First-principles data

compound	symmetry	system	functional	ε_⊥ (normal to the (010) plane) [%]
Au2AgNiIn2	C2	+3% biaxial strain in the (010) plane	DFT-r2SCAN	-4.224
CdHgS2	C2	+1.2% biaxial strain in the (010) plane	DFT-r2SCAN	-0.940